1. C<sub>8</sub>H<sub>7</sub>FO<sub>2</sub> [P2<sub>1</sub>/c, no. 14]: r²SCAN+rVV10 mean atoms-in-molecules (AIM) basin volume for C 9.5 Å3, mean atoms-in-molecules (AIM) basin volume for H 5.4 Å3, mean atoms-in-molecules (AIM) basin volume for O 17.6 Å3, mean atoms-in-molecules (AIM) basin volume for F 16.1 Å3
2. Ni<sub>16</sub>Zr<sub>3</sub>Tm<sub>5</sub>As<sub>12</sub> [P-62m, no. 189]: DFT (r2SCAN) mean atoms-in-molecules (AIM) basin volume for Tm 14.8 Å3, mean atoms-in-molecules (AIM) basin volume for Zr 13.0 Å3, mean atoms-in-molecules (AIM) basin volume for Ni 12.7 Å3, mean atoms-in-molecules (AIM) basin volume for As 18.3 Å3
3. Mg2GaO2(BO3) [Pbam]: DFT (r2SCAN) mean atoms-in-molecules (AIM) basin volume for Mg 4.5 Å3, mean atoms-in-molecules (AIM) basin volume for Ga 7.1 Å3, mean atoms-in-molecules (AIM) basin volume for B 1.5 Å3, mean atoms-in-molecules (AIM) basin volume for O 13.3 Å3
4. K3CaCd2F9 [P-3m1]: DFT (r2SCAN) mean atoms-in-molecules (AIM) basin volume for K 21.5 Å3, mean atoms-in-molecules (AIM) basin volume for Ca 11.1 Å3, mean atoms-in-molecules (AIM) basin volume for Cd 13.7 Å3, mean atoms-in-molecules (AIM) basin volume for F 16.9 Å3
5. NiBaAs [Pnma, no. 62]: r²SCAN+rVV10 mean atoms-in-molecules (AIM) basin volume for Ba 28.3 Å3, mean atoms-in-molecules (AIM) basin volume for Ni 16.8 Å3, mean atoms-in-molecules (AIM) basin volume for As 29.7 Å3
6. VBeRbO<sub>4</sub> [Pna2<sub>1</sub>, no. 33]: DFT (r2SCAN) mean atoms-in-molecules (AIM) basin volume for Rb 26.4 Å3, mean atoms-in-molecules (AIM) basin volume for Be 1.4 Å3, mean atoms-in-molecules (AIM) basin volume for V 7.5 Å3, mean atoms-in-molecules (AIM) basin volume for O 16.8 Å3
7. AlGa<sub>2</sub>Ta [I-4m2, no. 119]: DFT (r2SCAN) mean atoms-in-molecules (AIM) basin volume for Ta 17.9 Å3, mean atoms-in-molecules (AIM) basin volume for Ga 17.0 Å3, mean atoms-in-molecules (AIM) basin volume for Al 10.4 Å3
8. K2Sn2Ge2O7 [P-3m1]: DFT (r2SCAN) mean atoms-in-molecules (AIM) basin volume for K 19.3 Å3, mean atoms-in-molecules (AIM) basin volume for Sn 26.1 Å3, mean atoms-in-molecules (AIM) basin volume for Ge 8.0 Å3, mean atoms-in-molecules (AIM) basin volume for O 16.3 Å3
9. Li<sub>2</sub>SrSiO<sub>4</sub> (lithium strontium orthosilicate) [P3<sub>1</sub>21, no. 152]: DFT (r2SCAN) mean atoms-in-molecules (AIM) basin volume for Li 3.0 Å3, mean atoms-in-molecules (AIM) basin volume for Sr 16.4 Å3, mean atoms-in-molecules (AIM) basin volume for Si 2.8 Å3, mean atoms-in-molecules (AIM) basin volume for O 16.3 Å3
10. Pt<sub>9</sub>Mn<sub>2</sub>Sc [P4/mmm, no. 123]: DFT (r2SCAN) mean atoms-in-molecules (AIM) basin volume for Sc 9.0 Å3, mean atoms-in-molecules (AIM) basin volume for Mn 9.6 Å3, mean atoms-in-molecules (AIM) basin volume for Pt 17.2 Å3
11. Sn<sub>2</sub>Mn<sub>3</sub>CuS<sub>8</sub> [R3m, no. 160]: DFT (r2SCAN) mean atoms-in-molecules (AIM) basin volume for Cu 14.3 Å3, mean atoms-in-molecules (AIM) basin volume for Mn 10.8 Å3, mean atoms-in-molecules (AIM) basin volume for Sn 17.2 Å3, mean atoms-in-molecules (AIM) basin volume for S 25.1 Å3
12. K<sub>2</sub>OsBr<sub>6</sub> (potassium hexabromoosmate) [I4/mmm, no. 139]: r²SCAN+rVV10 mean atoms-in-molecules (AIM) basin volume for K 22.5 Å3, mean atoms-in-molecules (AIM) basin volume for Os 15.3 Å3, mean atoms-in-molecules (AIM) basin volume for Br 34.6 Å3